Simulation summary

HSE06 hybrid DFT gives YCuSe2 (P3m1) (remark: without LO-TO splitting) a highest optical phonon frequency at Γ of 220 1/cm.